Calculated properties

AuSn<sub>2</sub> (space group C2/c) by OFR2 -> density of states within about 0.2 eV of the Fermi level 0.415 states/eV per atom
Ge2SSe2Te (space group P3m1) by rev-vdW-DF2 -> density of states within about 0.2 eV of the Fermi level 0.519 states/eV per atom
CdSe (space group Fm-3m), at 0.5 GPa by DFT-LDA -> density of states within about 0.2 eV of the Fermi level 0.315 states/eV per atom, mean Fermi velocity 4.603 10⁵ m/s
Ti4NbCo (space group P4/mmm), +6.75% shear strain between [001] and [100] by mBEEF -> density of states within about 0.2 eV of the Fermi level 1.070 states/eV per atom, spin polarisation near the Fermi level 1.73 %, largest spin moment on one atom 1.202 μB
MgMoBr<sub>6</sub> (space group R-3) by GGA-PBEsol -> density of states within about 0.2 eV of the Fermi level 0.471 states/eV per atom, spin polarisation near the Fermi level 100 %, shear modulus (Hill average) 17.82 GPa, Young's modulus (Hill average) 44.11 GPa, elastic constant C11 47.30 GPa, elastic constant C12 12.90 GPa
Au1 N1 Ti3 (space group P6₃/mmc, #194) by GGA-PBEsol -> density of states within about 0.2 eV of the Fermi level 0.856 states/eV per atom, shear modulus (Hill average) 77.94 GPa, Young's modulus (Hill average) 203.0 GPa, elastic constant C11 301.0 GPa, elastic constant C12 120.3 GPa, elastic constant C13 95.29 GPa
HfTaZn (space group Ima2) by r2SCAN+D3(BJ)-ATM+SOC -> density of states within about 0.2 eV of the Fermi level 0.747 states/eV per atom
Fe<sub>4</sub>PtNi (space group Cmmm) by MVS -> density of states within about 0.2 eV of the Fermi level 0.850 states/eV per atom, spin polarisation near the Fermi level -68.52 %, largest spin moment on one atom 2.946 μB
Au2AgZn (space group P4/mmm), at 12 GPa by MS-B86bl -> density of states within about 0.2 eV of the Fermi level 0.277 states/eV per atom, mean Fermi velocity 10.02 10⁵ m/s
ZrAs (zirconium monoarsenide) (space group R3m) by r²SCAN -> density of states within about 0.2 eV of the Fermi level 0.251 states/eV per atom, mean Fermi velocity 3.281 10⁵ m/s, Drude plasma energy (mean over directions) 1.710 eV, Drude plasma energy (in the basal plane) 1.853 eV, Drude plasma energy (along c) 1.381 eV, resistivity times mean free path, ρλ (mean over directions) 55.17 10⁻¹⁶ Ω m²
BaPt2As (space group I-42d), -2% uniaxial strain along [110] by DFT-LDA (remark: doubtful) -> density of states within about 0.2 eV of the Fermi level 0.274 states/eV per atom
Zr2AgAl (space group P4/mmm), +1% uniaxial strain along [110] by r²SCAN (remark: doubtful: the average over energy may be far from the value at the Fermi level itself, and can even change the other way) -> density of states within about 0.2 eV of the Fermi level 0.801 states/eV per atom
La<sub>4</sub>PdAg<sub>3</sub> (space group P4/mmm) by WC -> density of states within about 0.2 eV of the Fermi level 1.090 states/eV per atom
HfPtNiZn (space group F-43m), (111) plane strained biaxially by +2% by r²SCAN -> density of states within about 0.2 eV of the Fermi level 0.536 states/eV per atom, mean Fermi velocity 5.402 10⁵ m/s, energy relative to the unstrained cell 9.817 meV/atom, mean in-plane stress, positive in tension 5.227 GPa
SrMg<sub>3</sub>Ag<sub>2</sub> (space group P6/mmm) by HSE12 -> density of states within about 0.2 eV of the Fermi level 0.398 states/eV per atom
HfNi4Ga (space group Cmmm) by GGA-PBEsol -> density of states within about 0.2 eV of the Fermi level 0.647 states/eV per atom, shear modulus (Hill average) 90.09 GPa, Young's modulus (Hill average) 234.3 GPa, Drude plasma energy (mean over directions) 4.664 eV, resistivity times mean free path, ρλ (mean over directions) 9.667 10⁻¹⁶ Ω m², Poisson's ratio (Hill average) 0.300